According to ωB97X-D3(BJ), the homogeneous gas-phase conversion of PtCl2(CO)2 to Pt(N(CH3)2)Cl(CO)2 by ligand exchange with Al(N(CH3)2)3 releasing Al(N(CH3)2)2Cl has a new Pt–N bond length in the first product of 2.02 Å, a BO_Mayer(Pt–N) of the new bond in product 1 of 0.70, a Hirshfeld atomic charge of platinum in product 1 of 0.35 e, a new Al–Cl bond length in the second product of 2.10 Å, a MBO of the newly formed Al–Cl bond in product 2 of 1.13 and a charge on the aluminum centre in the second product by Hirshfeld partitioning of 0.57 e.